Q: What does HISS give for a Ge dangling bond (backed by two Si and one Ge) with B in place of the Ge near the interface of SiO2 on relaxed Si0.5Ge0.5(001) (z = 0.9 Å into Si0.5Ge0.5, with z = 0 at interface 1) (remark: one site in one model; the same calculation in HSE06 missed its lab check)?
A: The thermodynamic charge transition level ε(0/-1) referenced to the Si0.5Ge0.5 valence band maximum is 0.76 eV.

Q: What does harmonic transition-state theory on RPBE//rev-vdW-DF2 give for CH3OH(ads) → CH2OH(ads) + H(ads) on Ru(0001) at an O precoverage of 11.8 nm⁻² (in-plane cell area 1.02 nm²) (remark: the barrier may be too high, as the path starts above the reactants' lowest state)?
A: The base-10 logarithm of the forward reaction rate constant in s⁻¹ at 200 °C is 0.1, the base-10 logarithm of the forward reaction rate constant in s⁻¹ at 300 °C is 2.4, the base-10 logarithm of the forward reaction rate constant in s⁻¹ at 400 °C is 4.0, the log10 of the reverse rate coefficient in s⁻¹ per surface site at 300 °C, for unit coverages of the reacting species is 8.5 and the log₁₀ of the reaction probability per gas-surface collision at 300 °C, without blocking by the layer is -14.9.

Task: estimate the hybrid DFT (HSE06) result for the S(O)–V(O) complex in monoclinic hafnium oxide (#14) (charge -1, spin 1/2, on the O site with 3 Hf at a mean 2.08 Å and the O site with 3 Hf at a mean 2.08 Å, about C1 symmetry, nucleus: Hf with 5 O at 2.12 to 2.37 Å and 1 S at 2.37 Å, with the most spin) (remark: this charge is never the stable one).
Answer: net unpaired spin inside the atomic Voronoi polyhedron 0.411 electrons, atomic s spin population ρ_s (PAW sphere) 0.003 electrons, N_p↑ − N_p↓ in the atom's PAW sphere 0.004 electrons and d-projected spin magnetization within the atom's PAW sphere 0.316 electrons

Task: estimate the DFT (r2SCAN) result for an O atom (bonded to 1 Ga and 2 Zn; 2.87 Å from the defect) at an O vacancy holding two H (charge 0; as two H on metals; the missing O was bonded to 2 In, 1 Ga and 1 Zn; nearest metals Zn at 2.1 Å, Ga at 2.1 Å, In at 2.2 Å, In at 2.3 Å and In at 3.4 Å) in amorphous In-Ga-Zn-O (In:Ga:Zn = 5:1:3) (remark: not checked against measurements; a learned potential made the glass; with the core hole its sign may differ).
Answer: initial-state O 1s binding energy relative to the average for oxygen in the defect-free film -0.36 eV and initial-state O 1s core-level shift (CLS) from the same atom's binding energy in the pristine structure 0.10 eV